r2SCAN shifted to the HSE06 gap predicts that Cs2PuTa3O12 (No. 166) has a calculated excess of the optical onset over the energy gap of 0.25 eV, an E_onset (direct absorption, α = 10/μm) of 3.11 eV, an optical absorption coefficient for vertical transitions at a wavelength of 589 nm of 0.00 per μm and a maximum theoretical PV efficiency for a 0.5-micrometer-thick absorber (direct absorption only) of 8.8 %.
r2SCAN+U+rVV10 shifted to the HSE06 gap predicts that TlSrMnCl6 (No. 147) has a calculated excess of the optical onset over the energy gap of 0.10 eV, an E_onset (direct absorption, α = 10/μm) of 1.93 eV, an optical absorption coefficient for vertical transitions at a wavelength of 589 nm of 12 per μm and a maximum theoretical PV efficiency for a 0.5-micrometer-thick absorber (direct absorption only) of 25.8 %.
r2SCAN+U shifted to the HSE06 gap predicts that BaGa2UBr8 (No. 10) has a calculated excess of the optical onset over the energy gap of 0.18 eV, an E_onset (direct absorption, α = 10/μm) of 4.63 eV, an optical absorption coefficient for vertical transitions at a wavelength of 589 nm of 0.00 per μm and a maximum theoretical PV efficiency for a 0.5-micrometer-thick absorber (direct absorption only) of 12.0 %.
r2SCAN+U shifted to the HSE06 gap gives MgNi2O4 (No. 88) a calculated excess of the optical onset over the energy gap of 0.46 eV, an E_onset (direct absorption, α = 10/μm) of 2.45 eV, an optical absorption coefficient for vertical transitions at a wavelength of 589 nm of 0.00 per μm and a maximum theoretical PV efficiency for a 0.5-micrometer-thick absorber (direct absorption only) of 11.0 %.